Formula; Space group; Functional; Remark; Na2ZnSnS4–Na2ZnSnSe4 mixing energy (I-42m endmembers as reference) [meV atom⁻¹]
monoclinic Na2ZnSnSe2S2; No. 5; HSE06 hybrid DFT; doubtful: it includes the strain energy of another functional's geometry; 3.033